LaS₂ in Immm / N12 / E_form -1.77 eV/atom; vs experiment: LaS2 (phase not stated): formation enthalpy -156.7 kcal/mol (298 K)
Zr₄PtIn₂Ga in I4/mmm / HSE / mean atomic volume 20.1 Å3/atom